{"compound": "ZnSe (F-43m) with P on 6.25% of the Se sites (1.4×10²¹ cm⁻³)", "system": "periodic array of neutral dopants, at the undoped r2SCAN lattice, no spin-orbit coupling", "method": "r2SCAN meta-GGA", "remark": "the same calculation in HSE06 missed its lab check", "calculated doping-induced band gap change between the host-like band edges [eV]": -0.041}